DFT results

r2SCAN+rVV10 predicts that an O vacancy near the interface of amorphous SiO2 on monolayer MoS2 (2.5 Å into the amorphous SiO2 from interface 1, total charge 0, reaction: among the atoms of Si-Si + a free H atom, a step that breaks S-H and Si-Si and forms Si-O and Si-H) (remark: one path at one site in one model; a more direct path may be much lower; may include a change elsewhere in the stack; more than one step, with one saddle converged; not checked against measurements) has an energy of the transition state relative to the neutral site alone and a free H atom of -0.32 eV.